Simulation summary

With r2SCAN+U, we obtain for stibivanite (VSb<sub>2</sub>O<sub>5</sub>) (C2/c) an antiferromagnetic-to-paramagnetic transition temperature of 3.0 K.
With r2SCAN with HSE06 band edges, we obtain for Nb<sub>In</sub> in indium orthoniobate (C2/m) (in the growth that favours it most) an E<sub>form</sub> (E<sub>F</sub> at midgap) of -1.69 eV.